* Ba3Bi2S8 in P-3m1: PET-OMat-S (machine-learned potential) cell volume per atom 31 Å³/atom
* Mg1 O6 Si2 Sn1 in C2/c, (001) facet, 10.3 Å film: rev-vdW-DF2 ionization potential 5.9 eV
* zinc-blende beryllium sulfide, tin replacing sulfur, 1 in 16: optB88-vdW total magnetic moment per cell 1.997 Bohr magnetons, highest spin magnetic moment among all atomic sites 0.813 Bohr magnetons
* gupeiite (triiron silicide), ruthenium replacing silicon, 1 in 8: r2SCAN meta-GGA lattice parameter along the a axis 5.658 Å, mean distance between the dopant and its 8 nearest neighbours 2.479 Å, relative change in mean atomic volume 1.976 %
* Al2 Mn1 in Cmcm, thallium replacing aluminum (next to 6 Al and 6 Mn), 1 in 24: r2SCAN meta-GGA (remark: not the ground state) average DOS within approximately ±0.4 eV of the Fermi level 0.453 states/eV per atom, spin polarization near the Fermi level -28.27 %, total magnetic moment per cell 29.31 Bohr magnetons, highest spin magnetic moment among all atomic sites 2.892 Bohr magnetons
* LiLuNiGe in F-43m, (110) surface, 4.3 Å film: r2SCAN meta-GGA surface energy per unit area 1.1 J/m2
* Au3 Cu2 Ge1 in P4/mmm, lead replacing germanium, 1 in 4: HSE06 hybrid DFT average DOS within approximately ±0.4 eV of the Fermi level 0.270 states/eV per atom
* NbRhAs2 in Pnma, Ni substituting for Rh, 1 in 8: r2SCAN+rVV10 ΔE_sub 0.4 eV
* Br2 Cl4 Tl2 Zr1 in C2/m: PET-OMat-S (machine-learned potential) cell volume per atom 34 Å³/atom
* Pt1 Rh2 S4 in I4_1/amd, antimony replacing sulfur, 1 in 16: MS-PBEl average DOS within approximately ±0.4 eV of the Fermi level 0.484 states/eV per atom
* cotunnite HfO2 in Pnma, Te substituting for Hf, 1 in 8: r2SCAN meta-GGA ΔE_sub 9.0 eV
* B1 Ni6 Sc2 in Fm-3m, (111) facet, 17.3 Å film: v2-sregTM electron work function 4.5 eV